Computed values

r²SCAN run on In8P3As2Sb3 (Pm, No. 6) finished: heat of formation = -0.29 eV atom⁻¹
PBE+D3(BJ) run on zinc-blende HgSe (F-43m), (110) surface, 11.1 Å film finished: EA = 4.92 eV
GGA-PBE run on Ti2N2O (Cmc21), (010) surface, 12.1 Å film finished: ionization potential = 4.64 eV
r2SCAN+SOC run on rock salt HfN, (0 0 1) surface plane, 9.1-Å-thick slab finished: D(E) averaged from about 0.2 eV below to about 0.2 eV above EF = 0.441 states/eV per atom
GGA-PBEsol run on Cs2S3 (Cc), P substituting for S (4-fold site), 1 in 18 finished: total spin magnetic moment of the cell = 1 Bohr magnetons, maximum spin magnetic moment on a single atom = 0.228 Bohr magnetons
LDA run on Nb2GaC (P63/mmc, No. 194), (10-10) surface plane, 10.7-Å-thick slab finished: surface energy γ = 3.17 J/m^2
HSE06 run on Bi2Te3 (R-3m), sheet, 1 layer finished: calculated smallest direct gap = 1.875 eV [observed: bulk Bi2Te3 (R-3m): smallest direct gap = 0.18 eV]
rev-vdW-DF2 run on WMo3Te8 (P-6m2, No. 187), neutral vacant Te site (site 2 of 4), simulation box of 36 atoms finished: calculated largest energy gap near the Fermi level = 0.284 eV, calculated HOMO-LUMO gap = 0.284 eV